Compound & Symmetry & Theory & Remark & Energy relative to the composition-weighted average of AgBiOS and AgSbOS in their P4/nmm forms [meV atom⁻¹] \\
\hline
orthorhombic Ag2BiSbO2S2 & Imma, No. 74 & r2SCAN+D3(BJ) & doubtful: the cell and its end members may not have kept one structure & -16.39 \\